formula, space group, system, method, remark, result
ZnAu3, "Cmmm, No. 65", -, HSE06 hybrid DFT, doubtful: it includes the strain energy of another functional's geometry, heat of formation -0.12 eV/atom
ordered In0.2Ga0.8Sb, "Imm2, No. 44", on the lattice of InAl4Sb5, HSE06 hybrid DFT, -, calculated lowest direct band-gap energy E_dir 0.430 eV
chalcopyrite copper indium telluride, -, -, r2SCAN meta-GGA, without LO-TO splitting, highest phonon wavenumber at q = 0 (without LO–TO splitting) 170 cm-1
Zn2AcPN4, "I-42m, No. 121", +1.5% biaxial strain in the (100) plane, r2SCAN meta-GGA, -, cell parameter along the c axis 7.199 Å; calculated density 7.279 g/cm3; mean nearest-neighbour distance 1.886 Å; shortest Ac nearest-neighbour distance 2.583 Å; maximum first-shell bond length around actinium 2.583 Å; lattice strain perpendicular to the (100) planes -1.351 %
ZrHf2N, "Immm, No. 71", -, TM, -, density of states within about 0.2 eV of the Fermi energy 0.605 states/eV per atom; average Fermi velocity 3.181 10⁵ m/s
Mn2ZrO6, "P-31m, No. 162", -, r2SCAN meta-GGA, not the ground state, maximum site-projected spin moment 2.609 Bohr magnetons
ZrTiTa2Mo6, Amm2, -0.5% biaxial strain in the (001) plane, r2SCAN meta-GGA, -, density of states within about 0.2 eV of the Fermi energy 0.822 states/eV per atom; strain energy per atom 0.805 meV atom⁻¹; average of the two in-plane principal stresses (tension taken as positive) -1.558 GPa
GaIr7, "Fm-3m, No. 225", -, PET-OMat-S (machine-learned potential), -, heat of formation -0.07 eV/atom
InZnAgPd, "F-43m, No. 216", -, HSE12, -, bulk modulus K 113 GPa
CdZnRuTi3, "I4/mmm, No. 139", -, r2SCAN-L, doubtful: it includes the strain energy of another functional's geometry, heat of formation -0.24 eV/atom
CaMgTl2I6, Pm, -, MVS, -, calculated bandgap 3.31 eV
AgLuMg2, "F-43m, No. 216", -, GGA-PBEsol, -, heat of formation -0.14 eV/atom
AlGa2N3, Imm2, -, GGA-PBEsol, -, shear sound speed (polycrystalline) 4.604 km/s; θD^el 683.8 K
CsOsF6, R-3, -, PBEsol+SOC, -, magnetic moment per atom 0.35 μ_B/atom
L12 Mn3Ge, -, -2% biaxial strain in the (001) plane, HSE06 hybrid DFT, doubtful; without LO-TO splitting, highest phonon wavenumber at q = 0 (without LO–TO splitting) 229 cm-1
cadmium hafnate (CdHfO3), "R-3, No. 148", +0.8% biaxial strain in the (10-10) plane, r2SCAN meta-GGA, -, strain energy per atom 1.116 meV atom⁻¹; average of the two in-plane principal stresses (tension taken as positive) 1.690 GPa